Computed values

With RPBE + a Boltzmann size-effect model, we obtain for TiRuP (space group P-62m) ((10-10) top surface, current along [0001], single crystal with fully diffuse surfaces) (remark: not checked against measurements; its bulk resistivity comes from a calculation that missed its lab check; the phonons aren't converged; the lattice has imaginary phonons at 295 K in one or more functionals; the mean free path is too short for Boltzmann transport to be reliable) an electrical resistivity as a 5 nm thin film at 295 K of 202 uOhm cm, an electrical resistivity as a 10 nm thin film at 295 K of 200 uOhm cm and an electrical resistivity as a 20 nm thin film at 295 K of 199 uOhm cm.

With r2SCAN + a Boltzmann size-effect model, we obtain for Ni<sub>2</sub>AuSn<sub>4</sub> (space group No. 166) ((0001) surface orientation, in-plane transport direction orthogonal to [11-20], no grain boundaries, purely diffuse surface scattering) (remark: not checked against measurements; its bulk resistivity comes from a calculation that missed its lab check) an electrical resistivity as a 5 nm thin film at 295 K of 17.3 uOhm cm, an electrical resistivity as a 10 nm thin film at 295 K of 12.8 uOhm cm and an electrical resistivity as a 20 nm thin film at 295 K of 10.3 uOhm cm.